First-principles data

[r2SCAN+rVV10] chalcopyrite As2MgSi(116) surface in No. 122: E_surf = 1.0 J/m²
[r2SCAN+rVV10 with HSE06 band edges] Ca2Ge(011) deposited on TiPtSn(110): valence-band edge of Ca2Ge above that of TiPtSn = 0.296 eV, conduction-band edge of Ca2Ge above that of TiPtSn = -0.215 eV